DFT results

| compound | symmetry | system | functional | remark | result |
|---|---|---|---|---|---|
| Pb$_{3}$Nb$_{2}$TiO$_{9}$ (lead niobium titanium oxide) | P-3m1, trigonal | - | r²SCAN | - | lattice constant a 5.677 Å; lattice constant c 6.982 Å; density 8.516 g/cm³; mean distance to the nearest neighbour 2.157 Å |
| LaCo2 | Fd-3m | spins alternating (001) planes | r²SCAN | doubtful: it includes the strain energy of another functional's geometry | energy relative to the ferromagnetic start 105.7 meV per Co atom |